DFT results

DD-PBE0 on HSE06 geometries gives Sc on La's site in hexagonal La2O3 in P-3m1 (charge +1, spin 1/2, about Cs symmetry, nucleus: La with 7 O at 2.33 to 2.71 Å, 5.25 Å from the atom with the most spin, mean of 2 alike) (remark: the isotropic part lacks core polarization) an isotropic part of the ¹³⁹La hyperfine tensor of 2.23 MHz and an anisotropic ¹³⁹La hyperfine coupling constant b (A∥ = a + 2b) of 1.00 MHz.